{"compound": "HfW4O12", "space_group": "P-1, no. 2", "method": "r²SCAN+U", "density [g/cm³]": 8.67}
{"compound": "GaV2O4", "space_group": "Cm, no. 8", "method": "r²SCAN+U", "density [g/cm³]": 5.33, "energy above competing phases [meV/atom]": -47}
{"compound": "LaVF7", "space_group": "P-1", "method": "r²SCAN+U+rVV10", "density [g/cm³]": 4.52, "energy above competing phases [meV/atom]": 6}
{"compound": "Zr2Nb3Fe7", "space_group": "P-3m1, no. 164", "method": "PBEsol", "density [g/cm³]": 8.45, "energy above competing phases [meV/atom]": 49, "states at Fermi level [per eV per atom]": 0.99}
{"compound": "YB3O6", "space_group": "I-42d", "method": "r²SCAN+rVV10", "density [g/cm³]": 3.80, "energy above competing phases [meV/atom]": 30, "cohesive energy [eV/atom]": 7.02}
{"compound": "CoPdO4", "space_group": "P2/c, no. 13", "method": "r²SCAN+U", "density [g/cm³]": 6.74, "states at Fermi level [per eV per atom]": 0.453}
{"compound": "Ni6MnFe2Si3O16", "space_group": "R3m", "method": "r2SCAN", "density [g/cm³]": 5.27, "energy above competing phases [meV/atom]": 30, "cohesive energy [eV/atom]": 5.47}
{"compound": "V4NiGa3", "space_group": "P-4m2, no. 115", "method": "r2SCAN", "density [g/cm³]": 7.23, "energy above competing phases [meV/atom]": 45, "cohesive energy [eV/atom]": 4.26, "states at Fermi level [per eV per atom]": 0.67}
{"compound": "Ti2NbAl2", "space_group": "Immm, no. 71", "method": "r2SCAN", "density [g/cm³]": 4.86, "energy above competing phases [meV/atom]": 59, "cohesive energy [eV/atom]": 4.94, "states at Fermi level [per eV per atom]": 0.47}
{"compound": "FeAlO3", "space_group": "R3c", "method": "r²SCAN+U", "density [g/cm³]": 4.68, "energy above competing phases [meV/atom]": 28}
{"compound": "LaRu2", "space_group": "P63/mmc, no. 194", "method": "r2SCAN", "density [g/cm³]": 10.03, "cohesive energy [eV/atom]": 5.63, "states at Fermi level [per eV per atom]": 0.899}
{"compound": "Ti2RuO", "space_group": "Cmcm, no. 63", "method": "r2SCAN", "density [g/cm³]": 7.09, "energy above competing phases [meV/atom]": 78, "cohesive energy [eV/atom]": 6.37, "states at Fermi level [per eV per atom]": 0.29}
{"compound": "Ni3SnTe4", "space_group": "P-3m1, no. 164", "method": "r²SCAN+rVV10", "density [g/cm³]": 7.82, "energy above competing phases [meV/atom]": -1, "cohesive energy [eV/atom]": 3.80, "states at Fermi level [per eV per atom]": 0.58}
{"compound": "Mn2CoSi3", "space_group": "P3, no. 143", "method": "r2SCAN", "density [g/cm³]": 6.16, "energy above competing phases [meV/atom]": 27, "cohesive energy [eV/atom]": 4.57, "states at Fermi level [per eV per atom]": 0.27}
{"compound": "ordered AgGa0.5Al0.5O2", "space_group": "R-3m, no. 166", "method": "r2SCAN", "density [g/cm³]": 7.20, "energy above competing phases [meV/atom]": 128, "cohesive energy [eV/atom]": 4.62}
{"compound": "Ba2HfReN5", "space_group": "Pnma, no. 62", "method": "r2SCAN", "density [g/cm³]": 7.79, "energy above competing phases [meV/atom]": -89, "cohesive energy [eV/atom]": 5.86}
{"compound": "VZnC", "space_group": "I4/mmm, no. 139", "method": "r2SCAN", "density [g/cm³]": 5.94, "energy above competing phases [meV/atom]": 198, "cohesive energy [eV/atom]": 4.79, "states at Fermi level [per eV per atom]": 0.23}
{"compound": "Ca2Sn", "space_group": "Pnma", "method": "r2SCAN", "density [g/cm³]": 3.45, "energy above competing phases [meV/atom]": -64, "cohesive energy [eV/atom]": 3.24, "experiment": "density 3.47 g/cm³ (single crystal, 273 K)"}
{"compound": "Ba2OsC2", "space_group": "Pnnm, no. 58", "method": "r2SCAN", "density [g/cm³]": 6.78, "energy above competing phases [meV/atom]": 39, "cohesive energy [eV/atom]": 5.54, "states at Fermi level [per eV per atom]": 0.10}
{"compound": "Nb3NiSi2", "space_group": "P42/mmc, no. 131", "method": "r2SCAN", "density [g/cm³]": 7.14, "energy above competing phases [meV/atom]": 201, "cohesive energy [eV/atom]": 6.06, "states at Fermi level [per eV per atom]": 0.60}
{"compound": "TlFeTe2", "space_group": "C2/m, no. 12", "method": "r²SCAN+rVV10", "density [g/cm³]": 6.96, "cohesive energy [eV/atom]": 3.26}
{"compound": "TlYbZnCl7", "space_group": "P-1, no. 2", "method": "r2SCAN", "density [g/cm³]": 3.89, "energy above competing phases [meV/atom]": 11, "cohesive energy [eV/atom]": 3.11}
{"compound": "ordered Rb0.75K0.25BF4", "space_group": "P-4m2, no. 115", "method": "r2SCAN", "density [g/cm³]": 3.08, "energy above competing phases [meV/atom]": 7, "cohesive energy [eV/atom]": 4.99}
{"compound": "SrHfPtAu2", "space_group": "C2/c", "method": "r2SCAN", "density [g/cm³]": 12.62, "energy above competing phases [meV/atom]": 75, "cohesive energy [eV/atom]": 5.03, "states at Fermi level [per eV per atom]": 0.44}